compound; case; method; remark; result
amorphous HfO2 surface at a coverage of 6.7 OH per nm²; "surface Hf atom (bonded to 6 O, and to As of the adsorbate; 3.3 Å below the adsorbate-free surface's top heavy atom) beside intact adsorbed AsH3, coverage 0.84 per nm²"; r²SCAN ΔSCF on r²SCAN+rVV10 geometries; "its lab check passed, but had no case like this; one small patch, and a learned potential made the glass; less sure for a transition metal in a compound"; "Hf 4f7/2 chemical shift referenced to the substrate's own Hf 4f7/2 line 0.24 eV; Hf 4f7/2 XPS shift due to initial-state effects, measured from the substrate's own peak 0.19 eV; Hf 4f7/2 core-level shift from the substrate line (final-state part only) 0.05 eV"
amorphous In-Ga-Zn oxide (In:Ga:Zn = 3:1:2); "Zn atom (bonded to 5 O; 2.27 Å from the defect) at interstitial H (charge -1; as a hydroxyl; nearest metals Zn at 2.3 Å, In at 2.4 Å, In at 2.7 Å, In at 2.8 Å and In at 3.0 Å)"; HSE06 on r²SCAN geometries; "such values missed their lab check; a learned potential made the glass; metals trap two of the electrons, and in HSE06 such forms are almost never as stable as charge +1; includes a lasting rearrangement of the glass"; ⁶⁷Zn quadrupolar coupling constant C_Q 15.9 MHz
Ru(0001), with a quarter layer of O in hcp hollows (2×2); O atom (bonded to C, and to Ru of the surface) of intact adsorbed MeCHO, coverage 0.99 per nm²; r²SCAN ΔSCF on r²SCAN+rVV10 geometries; -; O 1s core-electron binding energy (CEBE) from EF on a scale anchored to one measured line 532.08 eV
hydroxylated monoclinic ZrO2(001) surface (7.5 bridging OH/nm²); "Cl atom (in Cl3Hf; bonded to Hf, and to Zr of the surface; accepting an H bond from O) of the adsorbed product of the step O-H* + HfCl4 → O-HfCl3* + HCl, coverage 0.93 per nm²"; r²SCAN+rVV10; the product may have lower forms; "length of the Cl–Hf bond 2.43 Å; adsorbate–surface Cl–Zr bond length 2.90 Å; d(H···A) of the H-bond accepted from O 2.40 Å; z − z(top heavy atom of the adsorbate-free surface) 1.4 Å"
fifth intermediate in the aqueous cleavage of the Si-N bond of Si(NH2)2(OH)-NHSiH3 (a cluster model of silicon nitride) by H2SO4; "3 further explicit waters, etchant at 1 mol/L, its parts already together, associative path; at this point: adduct"; ωB97M-V/SMD//B3LYP-D4; -; "WBI(Si–N_leaving) 0.45; IAO net charge q(Si) of the central atom 1.76 e; IAO charge q(N) of the leaving atom -0.93 e"
F-doped silicon oxide (SiOF) with 7 at.% F (amorphous Si36F8O68 model); one Ar atom, at one cell's lowest site, centred 3 Å from the nearest atom of the undisturbed glass, closest contact Ar to F 3.08 Å; r²SCAN+rVV10; "not checked against measurements; the glass is a bond-switching model"; "E(host + dissolved gas) − E(host) − E(free gas) -0.26 eV; zero-point energy correction to the solution energy 0.01 eV"
wurtzite AlN with Gd on 8.33% of the cation sites; (0001) film at 0% biaxial strain, one quasi-random Al44Gd4N48 cell, uniform polarization reversal through the layered hexagonal structure; r²SCAN+rVV10; -; "spontaneous polarization Ps (half the switched charge along c) 127.3 μC cm⁻²; mean anion shift relative to the cation sublattice 1.169 Å; mean effective charge of an anion over its switching displacement -2.98 e"
bare W(110) surface; "surface W atom (bonded to 10 W, and to O of the adsorbate; level with the adsorbate-free surface's top heavy atom; one of 2 alike) beside reacted N2O (split into N2 (on W) and O (on W)), coverage 0.88 per nm²"; PBEsol ΔSCF on r²SCAN+rVV10 geometries; "its lab check passed, but had no case like this; other products may be lower"; "W 4f7/2 core-electron binding energy (CEBE) from EF on a scale anchored to one measured line 31.30 eV; W 4f7/2 chemical shift referenced to the substrate's own W 4f7/2 line -0.09 eV"